crystal & case & theory & remark & isotropic ¹⁷⁷Hf hyperfine coupling a [MHz] & axial ¹⁷⁷Hf hyperfine coupling b (A∥ = a + 2b) [MHz] \\
\hline
monoclinic hafnium dioxide & complex of the N interstitial and substitutional Sn on the Hf site, charge +2, spin 1/2, about C1 symmetry, nucleus: Hf with 7 O at 2.06 to 2.27 Å and 1 N at 2.38 Å, 2.38 Å from the atom with the most spin & PBEsol on HSE06 geometries & the isotropic part lacks core polarization & -6.95 & -0.51 \\